First-principles data

Ba2PtAu (space group Amm2)
functional: r2SCAN
imaginary dielectric function ε2 (interband only) at 0.5 eV: 10
imaginary dielectric function ε2 (interband only) at 0.75 eV: 6.4
imaginary dielectric function ε2 (interband only) at 1 eV: 6.3
imaginary dielectric function ε2 (interband only) at 1.25 eV: 5.9
imaginary dielectric function ε2 (interband only) at 1.5 eV: 6.1
imaginary dielectric function ε2 (interband only) at 2 eV: 14

SrAg3Cd2 (space group P6/mmm)
functional: r2SCAN
imaginary dielectric function ε2 (interband only) at 0.5 eV: 36
imaginary dielectric function ε2 (interband only) at 0.75 eV: 51
imaginary dielectric function ε2 (interband only) at 1 eV: 36
imaginary dielectric function ε2 (interband only) at 1.25 eV: 24
imaginary dielectric function ε2 (interband only) at 1.5 eV: 12
imaginary dielectric function ε2 (interband only) at 2 eV: 6.0

Ag₄Al₂Y₃ (space group C2/m)
functional: r2SCAN
imaginary dielectric function ε2 (interband only) at 3 eV: 6.4
imaginary dielectric function ε2 (interband only) at 5 eV: 7.1

BaSrAuGeSi2 (space group Fmmm)
functional: r2SCAN
imaginary dielectric function ε2 (interband only) at 0.5 eV: 8.1
imaginary dielectric function ε2 (interband only) at 0.75 eV: 10
imaginary dielectric function ε2 (interband only) at 1 eV: 25
imaginary dielectric function ε2 (interband only) at 1.25 eV: 16
imaginary dielectric function ε2 (interband only) at 1.5 eV: 15
imaginary dielectric function ε2 (interband only) at 2 eV: 18

AlFeGa (space group I4mm)
functional: r2SCAN
imaginary dielectric function ε2 (interband only) at 3 eV: 25
imaginary dielectric function ε2 (interband only) at 5 eV: 16

SiZr₂ (space group I4/mcm)
functional: r2SCAN
imaginary dielectric function ε2 (interband only) at 3 eV: 15
imaginary dielectric function ε2 (interband only) at 5 eV: 8.4

Mg2IrCu (space group Fm-3m)
functional: r2SCAN
imaginary dielectric function ε2 (interband only) at 0.5 eV: 85
imaginary dielectric function ε2 (interband only) at 0.75 eV: 45
imaginary dielectric function ε2 (interband only) at 1 eV: 31
imaginary dielectric function ε2 (interband only) at 1.25 eV: 27
imaginary dielectric function ε2 (interband only) at 1.5 eV: 18
imaginary dielectric function ε2 (interband only) at 2 eV: 14

N₄SiTi₆ (space group Cmcm)
functional: r2SCAN
imaginary dielectric function ε2 (interband only) at 0.5 eV: 68
imaginary dielectric function ε2 (interband only) at 0.75 eV: 54
imaginary dielectric function ε2 (interband only) at 1 eV: 42
imaginary dielectric function ε2 (interband only) at 1.25 eV: 28
imaginary dielectric function ε2 (interband only) at 1.5 eV: 28
imaginary dielectric function ε2 (interband only) at 2 eV: 20

BaCa5Mg4 (space group P4/mmm)
functional: r2SCAN
imaginary dielectric function ε2 (interband only) at 0.5 eV: 65
imaginary dielectric function ε2 (interband only) at 0.75 eV: 24
imaginary dielectric function ε2 (interband only) at 1 eV: 13
imaginary dielectric function ε2 (interband only) at 1.25 eV: 13
imaginary dielectric function ε2 (interband only) at 1.5 eV: 10
imaginary dielectric function ε2 (interband only) at 2 eV: 8.2

PdRhZr₆ (space group R3̄)
functional: r2SCAN
imaginary dielectric function ε2 (interband only) at 3 eV: 12
imaginary dielectric function ε2 (interband only) at 5 eV: 10

ScNbB3 (space group Cmcm)
functional: r2SCAN
imaginary dielectric function ε2 (interband only) at 3 eV: 14
imaginary dielectric function ε2 (interband only) at 5 eV: 10

SbSn₃Zr₅ (space group P6₃/mcm)
functional: r2SCAN
imaginary dielectric function ε2 (interband only) at 3 eV: 16
imaginary dielectric function ε2 (interband only) at 5 eV: 11

AgIrZr₄ (space group P4/mmm)
functional: r2SCAN
imaginary dielectric function ε2 (interband only) at 0.5 eV: 64
imaginary dielectric function ε2 (interband only) at 0.75 eV: 58
imaginary dielectric function ε2 (interband only) at 1 eV: 45
imaginary dielectric function ε2 (interband only) at 1.25 eV: 33
imaginary dielectric function ε2 (interband only) at 1.5 eV: 31
imaginary dielectric function ε2 (interband only) at 2 eV: 25

InMgSn₂ (space group P4/mmm)
functional: r2SCAN
imaginary dielectric function ε2 (interband only) at 3 eV: 8.4
imaginary dielectric function ε2 (interband only) at 5 eV: 1.9

BaCuGaSr (space group R3m)
functional: r²SCAN+rVV10
imaginary dielectric function ε2 (interband only) at 3 eV: 2.9
imaginary dielectric function ε2 (interband only) at 5 eV: 3.0

Fe3N (space group C2221)
functional: r2SCAN
imaginary dielectric function ε2 (interband only) at 3 eV: 15
imaginary dielectric function ε2 (interband only) at 5 eV: 7.3